DFT results

Within DFT-HSE06, a defect pair of a missing O atom and an Al dopant on a Zr site (VO–AlZr) in m-ZrO2 (charge 0, spin 1/2, on the O site with 3 Zr at a mean 2.09 Å, about C1 symmetry, nucleus: Zr with 6 O at 2.04 to 2.26 Å, with the most spin) (remark: hardly checked against measurements for such a metal; the orbital term is left out, and may be large; the isotropic part lacks core polarization) is found to have an axial ⁹¹Zr hyperfine coupling b (A∥ = a + 2b) of -15.2 MHz.